Computed values

Mn3WO6 (space group R-3, rhombohedral); PBEsol (remark: not the ground state; doubtful: two programs disagree under PBEsol); median energy of the optical transitions 2.080 eV
ordered Hf0.75Zr0.25O2 (space group Pm, monoclinic); HSE06; median energy of the optical transitions 10.04 eV
Ag2SnSTe2 (space group Cmc21); MS-B86bl; median energy of the optical transitions 2.381 eV
B1 cadmium(II) oxide; r²SCAN+D3(BJ); median energy of the optical transitions 5.803 eV